First-principles data

Within r²SCAN with HSE06 band edges, Be on AlGaN2(0001) (remark: this method failed its lab check) is found to have a Schottky barrier Φn of 0.43 eV and a Schottky barrier Φp of 3.75 eV.